DFT results

Ru2Cu3 (I4/mmm)
functional: MACE-MPA-0 (machine-learned potential)
remark: without LO-TO splitting
highest-frequency Γ mode without LO–TO splitting: 211 cm^-1

BaSrS2O6 (R-3, #148)
functional: HISS
elastic stiffness constant C13: 44.37 GPa
elastic stiffness constant C33: 48.15 GPa
elastic stiffness constant C44: 19.21 GPa
polycrystalline Poisson's ratio ν (Hill average): 0.360
longitudinal sound velocity v_l (polycrystalline): 4.312 km/s
transverse acoustic velocity v_T in polycrystalline form: 2.018 km/s